Simulation summary

Calculations on tetragonal ordered Sr1.5Ca0.5Ga [P4/mmm, no. 123] with DFT (PBEsol) yield a ΔHf of -0.25 eV per atom.

Calculations on orthorhombic Mg2GeO4 [Cmc2_1, no. 36] with DFT-LDA (remark: doubtful: it includes the strain energy of another functional's geometry) yield a ΔHf of -2.66 eV per atom.